Calculated properties

phosphosilicate glass with one P to eight Si (modelled as Si32P4O74), reaction Si-O + NH3 → Si-NH2 + H-O of one molecule with one Si-O bond, at one 1.63 Å bond picked for a low transition state and for a low product, with the attacked Si bonded to 4 O, and the leaving O to 1 P and 1 Si at an angle of 155° to the bond, with the molecule beside it, before it reacts by r2SCAN+rVV10 (remark: the glass is a bond-switching model) -> Si–O distance (attacked atom to leaving atom) 1.74 angstrom, Si(attacked)–N(molecule) distance 1.97 angstrom, interatomic distance between the reacting molecule's N and the migrating H 1.02 angstrom, O···H distance (leaving atom to transferred atom) 2.53 angstrom
p-OSG (SiCOH) with 2 CH3 per 3 Si (cell composition Si27C18O45H54), reaction Si-O + NH3 → Si-NH2 + H-O of one molecule with one Si-O bond, in the product state for one 1.64 Å bond selected for its low-energy transition state, attacked Si coordinated to 3 O and 1 C, leaving O to 2 Si at 131° to that bond by r2SCAN+rVV10 (remark: the glass is a bond-switching model) -> Si–O distance (attacked atom to leaving atom) 3.45 angstrom, Si(attacked)–N(molecule) distance 1.74 angstrom, interatomic distance between the reacting molecule's N and the migrating H 1.68 angstrom, O···H distance (leaving atom to transferred atom) 1.01 angstrom
organosilicate glass (SiCOH) with CH2 as a quarter of its bridges (modelled as Si32C16O48H32), reaction Si-O + HF → Si-F + H-O of one molecule with one Si-O bond, at one 1.63 Å bond picked as typical, with the attacked Si bonded to 4 O, and the leaving O to 2 Si at an angle of 144° to the bond, in the product by r2SCAN+rVV10 (remark: the glass is a bond-switching model) -> Si–O distance (attacked atom to leaving atom) 2.17 angstrom, Si(attacked)–F(molecule) distance 1.62 angstrom, interatomic distance between the reacting molecule's F and the migrating H 3.19 angstrom, O···H distance (leaving atom to transferred atom) 0.98 angstrom
amorphous SiO2, reaction Si-O + HBr → Si-Br + H-O of one molecule with one Si-O bond, at one 1.63 Å bond picked for a low transition state, with the attacked Si bonded to 4 O, and the leaving O to 2 Si at an angle of 122° to the bond, with the molecule beside it, before it reacts by r2SCAN+rVV10 (remark: a learned potential made the glass) -> Si–O distance (attacked atom to leaving atom) 1.64 angstrom, Si(attacked)–Br(molecule) distance 4.01 angstrom, interatomic distance between the reacting molecule's Br and the migrating H 1.43 angstrom, O···H distance (leaving atom to transferred atom) 2.63 angstrom
amorphous SiOCN with 11% H (modelled as Si40O40N18C10H14), reaction Si-O + H2 → Si-H + H-O of one molecule with one Si-O bond, at one 1.67 Å bond picked for a low transition state, with the attacked Si bonded to 3 O and 1 C, and the leaving O to 2 Si at an angle of 158° to the bond, at the transition state by r2SCAN+rVV10 (remark: the glass is a bond-switching model; other bonds change too; the highest of 2 saddles) -> Si–O distance (attacked atom to leaving atom) 1.91 angstrom, distance from the molecule-derived attacking H to the attacked Si site 2.09 angstrom, H···H distance (attacking atom of the molecule to transferred atom) 1.55 angstrom, O···H distance (leaving atom to transferred atom) 0.98 angstrom
organosilica glass (SiCOH) with Si:CH3 = 3:1 (model composition Si30C10O55H30), reaction Si-O + H2O → Si-OH + H-O of one molecule with one Si-O bond, in the product structure for one 1.62 Å bond of the attacked SiO4 unit, selected for low transition-state energy, the leaving O bridging 2 Si at an angle of 122° by r2SCAN+rVV10 (remark: the glass is a bond-switching model) -> Si–O distance (attacked atom to leaving atom) 3.26 angstrom, Si(attacked)–O(molecule) distance 1.60 angstrom, interatomic distance between the reacting molecule's O and the migrating H 3.17 angstrom, O···H distance (leaving atom to transferred atom) 0.97 angstrom
SiO2 (amorphous, Si:OH = 6:1, model formula Si36O75H6), reaction Si-O + H2 → Si-H + H-O of one molecule with one Si-O bond, reactant state with the molecule at the site, one scissile bond of 1.64 Å picked for a low-energy TS, attacked Si centre bearing 4 O, departing O bearing 2 Si at 120° to the scissile bond by r2SCAN+rVV10 (remark: the glass is a bond-switching model) -> Si–O distance (attacked atom to leaving atom) 1.64 angstrom, distance from the molecule-derived attacking H to the attacked Si site 5.68 angstrom, H···H distance (attacking atom of the molecule to transferred atom) 0.75 angstrom, O···H distance (leaving atom to transferred atom) 5.42 angstrom
Si2N2O glass, reaction Si-O + HF → Si-F + H-O of one molecule with one Si-O bond, pre-reaction complex at one representative 1.64 Å Si–O bond, attacked Si coordinated by 1 O and 3 N, leaving O by 2 Si, Si–O–Si angle 122° by r2SCAN+rVV10 (remark: a learned potential made the glass) -> Si–O distance (attacked atom to leaving atom) 1.64 angstrom, Si(attacked)–F(molecule) distance 3.93 angstrom, interatomic distance between the reacting molecule's F and the migrating H 0.98 angstrom, O···H distance (leaving atom to transferred atom) 3.13 angstrom